Computed values

HSE06 predicts that AlGaP2 in C2 has a cell length a of 5.472 angstrom, a b-axis length of 16.41 angstrom, a c of 5.472 angstrom and an angle between the a and c axes of the conventional cell of 90.00 degrees. r²SCAN gives a Ge dopant on a Sb site (site 1 of 3) in AlGa3In2Sb6 in P-4m2 (1 in 12) a cell length a of 4.416 angstrom, a c of 18.74 angstrom, an average distance from the dopant site to its 4 nearest neighbors of 2.493 angstrom and a ΔV/V (per-atom volumes) of -1.799 %. r²SCAN gives an Ag dopant on an Au site in AuS2Tl in P4/mbm (1 in 8) a cell length a of 7.572 angstrom, a c of 3.504 angstrom, an average distance from the dopant site to its 4 nearest neighbors of 2.392 angstrom and a ΔV/V (per-atom volumes) of -0.341 %. r²SCAN predicts that Fe2Pd in Fd-3m has a cell length a of 6.795 angstrom. r²SCAN predicts that Y8GaSe4S3 in R-3m has a cell length a of 8.022 angstrom and a c of 19.99 angstrom. r²SCAN gives Hg3Se4Sn in I-42m a cell length a of 6.330 angstrom and a c of 12.60 angstrom. r²SCAN gives AlB2P3 in P6_3mc a cell length a of 3.390 angstrom and a c of 17.39 angstrom. r²SCAN gives a Be dopant on an Al site (site 1 of 2) in D022 Al3Nb (16.7% Be) a cell length a of 3.762 angstrom, a c of 8.582 angstrom, an average distance from the dopant site to its 12 nearest neighbors of 2.784 angstrom and a ΔV/V (per-atom volumes) of -3.681 %. PBEsol predicts that a thin (001)-oriented layer of AgFeO2 (about 10 Å thick (on the ordered crystal's own axes)) has a cell length a of 2.736 angstrom, a b-axis length of 12.77 angstrom, an average nearest-neighbour interatomic distance of 1.933 angstrom and a thickness excluding van der Waals radii of 8.306 angstrom. PBEsol gives a (11-20) film of SrRh2Zn (about 11 Å thick (on the ordered crystal's own axes)) a cell length a of 5.810 angstrom, a b-axis length of 7.276 angstrom, an average nearest-neighbour interatomic distance of 2.588 angstrom and a thickness excluding van der Waals radii of 8.921 angstrom. r²SCAN+D3(BJ) predicts that WReTe4 in P-1 has a cell length a of 7.054 angstrom, a b-axis length of 7.125 angstrom, a c of 7.450 angstrom, a density ρ of 9.393 g/cm^3, an average nearest-neighbour interatomic distance of 2.691 angstrom and a mean spacing of neighbouring layers of 7.068 angstrom. r²SCAN predicts that a Ca dopant on a K site in K2Na2O4Th in C2/m (1 in 6) has a cell length a of 12.41 angstrom, a b-axis length of 3.687 angstrom, a c of 8.822 angstrom, an average distance from the dopant site to its 5 nearest neighbors of 2.560 angstrom and a ΔV/V (per-atom volumes) of -1.563 %.